## MoAl2 (Cmcm), (001) surface, 11.0 Å film
DFT (r2SCAN) results
theoretical band gap: 0.00 eV
expt.: bulk MoAl2 (phase not stated): band gap 0 eV (metallic, no gap)

## Ni<sub>6</sub>Cu<sub>3</sub>Sn<sub>2</sub>Sb (P-3m1)
DFT (LDA) results
theoretical band gap: 0.00 eV

## Pt<sub>8</sub>Pd(110) surface (I4/mmm), 11.7-Å-thick slab
hybrid DFT (HSE06) results
theoretical band gap: 0.00 eV

## ZrCuSn(11-20) surface (P-6m2), 4.4-Å-thick slab
HISS results
theoretical band gap: 0.00 eV

## NdAlH6 (R-3m), (11-20) surface, 15.7 Å film
PBEsol+SOC results
remark: doubtful
theoretical band gap: 0.26 eV

## Nb<sub>5</sub>Mo<sub>4</sub>Al(110) surface (P4/mmm), 6.9-Å-thick slab
HSE03 results
theoretical band gap: 0.00 eV

## thallium hexafluorogermanate (Tl<sub>2</sub>GeF<sub>6</sub>) (Fm-3m), (110) facet, 9.0-Å-thick slab
HSEsol results
theoretical band gap: 5.86 eV

## ScRhAs(10-10) surface (P-62m), 17.0-Å-thick slab
hybrid DFT (HSE06) results
theoretical band gap: 0.00 eV

## In<sub>3</sub>S<sub>4</sub> (Fd-3m)
vdW-DF-cx results
theoretical band gap: 0.00 eV

## ordered CuIn<sub>0.5</sub>Al<sub>0.5</sub>S<sub>2</sub>(100) surface (I-42m), 13.5-Å-thick slab
hybrid DFT (HSE06) results
theoretical band gap: 1.62 eV

## Ba2CuSi2O7 (P-421m)
hybrid DFT (HSE06) results
theoretical band gap: 3.55 eV

## Ti<sub>2</sub>Nb<sub>3</sub>N<sub>5</sub>(001) surface (C2/m), 19.4-Å-thick slab
hybrid DFT (HSE06) results
theoretical band gap: 0.00 eV

## CrSeI (Pmmn), sheet, 1 monolayer
PBEsol+DMFT results
theoretical band gap: 0.75 eV

## TlFeBr<sub>3</sub> (Pnma)
HISS results
remark: doubtful
theoretical band gap: 3.11 eV

## dicobalt carbide (Co<sub>2</sub>C) (Pnnm)
hybrid DFT (HSE06) results
theoretical band gap: 0.00 eV

## Y<sub>2</sub>CBr<sub>2</sub> (R-3m), sheet, 1 monolayer
HSE06+D3 results
theoretical band gap: 1.65 eV